Calculated properties

At the r2SCAN level, Mn₅Ge₃ (0001) in P6₃/mcm (Mn₃Ge₃-terminated, with 2 Mn beneath) shows a WF of 4.48 eV.

According to r2SCAN with HSE06 band edges, V_Zn in LiNbO3-type ZnSnO₃ (remark: further charges may be stable) has a full width at half maximum of the emission band at room temperature for electron capture at charge -1 of 0.60 eV.

According to r2SCAN, SmMnSi₂ (010) in Cmcm (Si-terminated, with Sm beneath) has a WF of 4.77 eV.

According to HSE06, the (110) surface of InSe in Pnnm (ending in Se over Se and In, from the bulk band edges) has an ionisation energy of 5.72 eV.

According to r2SCAN, cubic Laves phase YCo₂ (100) (terminated by 2 Co, with Y beneath) has a WF of 3.62 eV.

According to r2SCAN, Be₂Sn₂As₃P (001) in C2 (terminated by a half-occupied layer of P, with Be beneath, from the bulk band edges) has an electron affinity of 3.90 eV.

According to r2SCAN, cubic perovskite CsHgF₃ (110) in Pm-3m (terminated by a half-occupied layer of F, with CsHgF beneath) has an E_surf of 0.34 J/m^2.

According to r2SCAN, Au as a dilute alloying solute in HfMn₆Sn₆ in P6/mmm (remark: it replaces Sn) has an enthalpy of solution at saturation of 0.82 eV and a volume change ΔV of 0.9 Å³ per solute atom.

According to r2SCAN+rVV10, Mg₄TeSe₂S (001) in P-4m2 (terminated by a half-occupied layer of Te, with Mg beneath, from the bulk band edges) has an ionisation energy of 7.19 eV.

According to r2SCAN, the (0001) surface of LaY2Cu2Al7 in R-3m (ending in half a plane of Al over Y) has an E_surf of 1.52 J/m^2.

At the r2SCAN level, a self-localized hole in rutile GeO₂ in P4₂/mnm shows an energy gain upon self-trapping of 0.02 eV, a level position above the VBM of 0.82 eV and a lattice distortion energy of 0.80 eV.

At the r2SCAN level, U₂Co₂In (110) in P4/mbm (terminated by a half-occupied layer of In, with U beneath) shows a mean of the two principal surface stresses (tension positive) of 1.9 N/m.

According to r2SCAN+rVV10, a random substitutional alloy of Ca₀.₂₄₄Pb₀.₇₅₆Se in Fm-3m has a cell volume per atom of 28.3 Å³ per atom.

According to r2SCAN, Si as a dilute alloying solute in Hf₅TaC₆ in C2/m (remark: it replaces C) has an enthalpy of solution at saturation of 3.10 eV and a volume change ΔV of 11.5 Å³ per solute atom.

According to r2SCAN with HSE06 band edges, V_Sr in monoclinic SrNb₂O₆ has a number of unpaired electrons in the +4 charge state of 0.00, a number of unpaired electrons in the +3 charge state of 1, a number of unpaired electrons in the +2 charge state of 2, a number of unpaired electrons in the +1 charge state of 1, a number of unpaired electrons in the 0 charge state of 0.00 and a number of unpaired electrons in the -2 charge state of 0.00.

According to r2SCAN+rVV10 with HSE06 band edges, Pr on Cd's site in Cs2CdSn3Se8 in P212121 (remark: further charges may be stable) has an E_ZPL (hole capture, initial charge -1) of 1.75 eV, a lattice reorganization energy λ (h⁺ capture, initial q = -1) of 0.47 eV, an avg. phonon energy (h⁺ capture at q = -1) of 15 meV, a lower limit of the Huang-Rhys parameter for hole capture at q = -1 of 30.6, a classical hole capture barrier from the configuration coordinate diagram (initial charge -1) of 0.87 eV and a luminescence band maximum for radiative capture of a hole by the defect with charge -1 of 1.28 eV.